Simulation summary

- the gas-phase dissociation InMeBr → InBr + CH3: B2GP-PLYP-D3(BJ)//ωB97X-D3(BJ) (remark: not checked against measurements) bond dissociation energy (BDE) at 0 K 0.51 eV
- the gas-phase dissociation BMe(OtBu) → B(OtBu) + CH3: CCSD(T)//ωB97X-D3(BJ) (remark: not checked against measurements) bond dissociation energy (BDE) at 0 K 2.23 eV
- cleavage of the Mg(NH2)–Cl bond in gas-phase MgCl(NH2): B2GP-PLYP-D3(BJ)//ωB97X-D3(BJ) (remark: not checked against measurements) bond dissociation energy (BDE) at 0 K 4.79 eV
- cleavage of the IrF2Cl–Cl bond in gas-phase IrF2Cl2: r2SCAN-D4//ωB97X-D3(BJ) (remark: not checked against measurements) bond dissociation energy (BDE) at 0 K 3.03 eV
- reaction SiCl(OSiH3)(g) → SiCl(g) + SiH3O(g): CCSD(T)//ωB97X-D3(BJ) (remark: not checked against measurements) bond dissociation energy (BDE) at 0 K 5.54 eV
- gas-phase dissociation SeMe(CF3) → Se(CF3) + CH3: B2GP-PLYP-D3(BJ)//ωB97X-D3(BJ) (remark: not checked against measurements) bond dissociation energy (BDE) at 0 K 2.74 eV
- gas-phase dissociation TaCl4(OMe) → TaCl3(OMe) + Cl: r2SCAN-D4//ωB97X-D3(BJ) (remark: not checked against measurements) bond dissociation energy (BDE) at 0 K 4.03 eV
- cleavage of the WHF3–F bond in gas-phase WHF4: ωB97M-V//ωB97X-D3(BJ) (remark: not checked against measurements) bond dissociation energy (BDE) at 0 K 4.88 eV
- cleavage of the MoCl2–Cl bond in gas-phase MoCl3: PBE0-D3(BJ)//ωB97X-D3(BJ) (remark: not checked against measurements) bond dissociation energy (BDE) at 0 K 3.95 eV
- gas-phase dissociation YCl2(SMe) → YCl2 + SMe: r2SCAN-D4//ωB97X-D3(BJ) (remark: not checked against measurements) bond dissociation energy (BDE) at 0 K 3.70 eV
- cleavage of the Rh(CO)2–Cl bond in gas-phase RhCl(CO)2: ωB97M-V//ωB97X-D3(BJ) (remark: not checked against measurements) bond dissociation energy (BDE) at 0 K 3.67 eV
- the gas-phase dissociation SnF3I → SnF2I + F: B2GP-PLYP-D3(BJ)//ωB97X-D3(BJ) (remark: not checked against measurements) bond dissociation energy (BDE) at 0 K 4.47 eV
- gas-phase dissociation BCl2(Me-amd) → BCl(Me-amd) + Cl, Me-amd: N,N'-dimethylacetamidinato: r2SCAN-D4//ωB97X-D3(BJ) (remark: not checked against measurements) bond dissociation energy (BDE) at 0 K 4.35 eV
- gas-phase dissociation InHEt → InEt + H: CCSD(T)//ωB97X-D3(BJ) (remark: not checked against measurements) bond dissociation energy (BDE) at 0 K 1.38 eV
- gas-phase dissociation GaH2(OMe) → GaH2 + OCH3: PBE0-D3(BJ)//ωB97X-D3(BJ) (remark: not checked against measurements) bond dissociation energy (BDE) at 0 K 3.80 eV
- gas-phase dissociation GeH2(iPr) → GeH2 + iPr: r2SCAN-D4//ωB97X-D3(BJ) (remark: not checked against measurements) bond dissociation energy (BDE) at 0 K 1.86 eV
- gas-phase dissociation Ru(CO)(PMe3) → Ru(PMe3) + CO: B2GP-PLYP-D3(BJ)//ωB97X-D3(BJ) (remark: not checked against measurements; a ground state's spin is unsure; spin-contaminated) bond dissociation energy (BDE) at 0 K 2.82 eV
- the gas-phase dissociation SeMe(CF3) → SeMe + CF3: CCSD(T)//ωB97X-D3(BJ) (remark: not checked against measurements) bond dissociation energy (BDE) at 0 K 2.77 eV
- gas-phase dissociation MgCp(NCO) → MgCp + NCO: ωB97M-V//ωB97X-D3(BJ) (remark: not checked against measurements) bond dissociation energy (BDE) at 0 K 4.92 eV
- reaction Bi(SH)2(g) → Bi(SH)(g) + SH(g): B2GP-PLYP-D3(BJ)//ωB97X-D3(BJ) (remark: not checked against measurements) bond dissociation energy (BDE) at 0 K 1.98 eV
- gas-phase dissociation ScCl2(OMe) → ScCl(OMe) + Cl: CCSD(T)//ωB97X-D3(BJ) (remark: not checked against measurements) bond dissociation energy (BDE) at 0 K 5.31 eV
- gas-phase dissociation TeH(vinyl) → Te(vinyl) + H: r2SCAN-D4//ωB97X-D3(BJ) (remark: not checked against measurements) bond dissociation energy (BDE) at 0 K 2.60 eV
- gas-phase dissociation Me2O → OCH3 + CH3, parent molecule: dimethyl ether: r2SCAN-D4//ωB97X-D3(BJ) (remark: not checked against measurements) bond dissociation energy (BDE) at 0 K 3.14 eV
- gas-phase dissociation HfCl3(OPh) → HfCl3 + OPh: r2SCAN-D4//ωB97X-D3(BJ) (remark: not checked against measurements) bond dissociation energy (BDE) at 0 K 4.45 eV
- reaction AlH(OSiH3)(g) → AlH(g) + SiH3O(g): ωB97M-V//ωB97X-D3(BJ) (remark: not checked against measurements) bond dissociation energy (BDE) at 0 K 4.12 eV
- gas-phase dissociation AlMe(OEt) → Al(OEt) + CH3: ωB97M-V//ωB97X-D3(BJ) (remark: not checked against measurements) bond dissociation energy (BDE) at 0 K 1.24 eV
- cleavage of the SiCl2(OCH2CF3)–Cl bond in gas-phase SiCl3(OCH2CF3): B2GP-PLYP-D3(BJ)//ωB97X-D3(BJ) (remark: not checked against measurements) bond dissociation energy (BDE) at 0 K 4.71 eV
- the gas-phase dissociation Hnacnac → CH3NC(CH3)CHCCH3 + NHMe, parent molecule: N,N'-dimethyl-2,4-pentanediimine (enamine): ωB97M-V//ωB97X-D3(BJ) (remark: not checked against measurements) bond dissociation energy (BDE) at 0 K 4.44 eV
- the gas-phase dissociation IrCp(C2H4)2 → IrCp(C2H4) + C2H4: PBE0-D3(BJ)//ωB97X-D3(BJ) (remark: not checked against measurements) bond dissociation energy (BDE) at 0 K 2.22 eV
- cleavage of the GaH2(CO)–H bond in gas-phase GaH3(CO): PBE0-D3(BJ)//ωB97X-D3(BJ) (remark: not checked against measurements) bond dissociation energy (BDE) at 0 K 2.93 eV
- gas-phase dissociation Si(NH2)(NMe2)3 → Si(NH2)(NMe2)2 + NMe2: PBE0-D3(BJ)//ωB97X-D3(BJ) (remark: not checked against measurements) bond dissociation energy (BDE) at 0 K 4.00 eV
- gas-phase dissociation ZnMe(NiPr2) → Zn(NiPr2) + CH3: ωB97M-V//ωB97X-D3(BJ) (remark: not checked against measurements) bond dissociation energy (BDE) at 0 K 3.31 eV